Computed values

Within derived from Berry phases for the Born charges (r²SCAN+rVV10), monoclinic MnSb2S4 is found to have an average transverse effective charge of antimony of 4.11 e.